Calculated properties

compound & symmetry & functional & remark & mixing enthalpy with respect to F$\bar{4}$3m SiGe and F$\bar{4}$3m SiC [meV atom⁻¹] \\
\hline
tetragonal Si$_{2}$GeC & P$\bar{4}$m2, #115 & DFT (PBE) & doubtful: the cell and its end members may not have kept one structure & 426.6 \\
cubic Si$_{4}$GeC$_{3}$ & P$\bar{4}$3m, #215 & PBE+D2 & - & 385.1 \\